Fe8MnZn3O16 (space group P-4m2, #115) by r²SCAN+U => dNN(Zn–O) 1.97 Å, dNN(Mn–O) 2.00 Å, dNN(Fe–O) 2.03 Å